Computed values

formula	system	functional	remark	result
outward carbon transport at the (111)-oriented palladium surface	1.7 × 10¹⁴ C atoms/cm², migration from the most favorable site 2.15–4.3 Å deep to the most favorable one no deeper than 2.15 Å	RPBE on rescaled rev-vdW-DF2 geometries	-	overall barrier (without zero-point energy) 1.30 eV
densified amorphous SiO2	one Xe atom, at one cell's lowest site, centred 2.77 Å from the nearest atom of the undisturbed glass, closest contact Xe to O 3.00 Å, at rest	r2SCAN+rVV10	the glass is a bond-switching model	harmonic wavenumber of the guest with the glass held still (highest mode) 120 cm-1; harmonic wavenumber of the guest with the glass held still (2nd highest mode) 100 cm-1; harmonic wavenumber of the guest with the glass held still (3rd highest mode) 60 cm-1
amorphous Al₂O₃ with 7.2 OH per 100 Å² of surface	reaction Hf(MeCp)2Me2 → Hf(MeCp)2Me* + Me* (Hf(MeCp)2Me2 = dimethylbis(methylcyclopentadienyl)hafnium), 2.22 nm² supercell	rev-vdW-DF2//r2SCAN+rVV10	r2SCAN+rVV10 missed its lab check on barriers; a lower path may exist; includes a surface proton's move; one patch of a glass that a learned potential made; the slab has a lower form	activation barrier (from the adsorbed state) 1.09 eV
TiF3 adsorbed on Si-terminated C54-TiSi2(111)	-	detailed balance with unit sticking on RPBE//rev-vdW-DF2	the same calculation in rev-vdW-DF2 missed its lab check on binding energies	log10 of the desorption rate constant in s⁻¹ (200 °C) 5.2; log10 of the desorption rate constant in s⁻¹ (300 °C) 7.1; log10 of the desorption rate constant in s⁻¹ (400 °C) 8.4